Simulation summary

Within DD-PBE0 on HSE06 geometries, a Zr substitutional on Hf in m-hafnium(IV) oxide (charge -1, spin 1/2, about C1 symmetry, nucleus: Hf with 7 O at 2.05 to 2.25 Å, 3.57 Å from the atom with the most spin) (remark: hardly checked against measurements for such a metal; the orbital term is left out, and may be large; the isotropic part lacks core polarization) is found to have an A_iso(¹⁷⁷Hf) of 7.50 MHz and a dipolar ¹⁷⁷Hf hyperfine coupling constant T (A∥ = a_iso + 2T) of 0.29 MHz.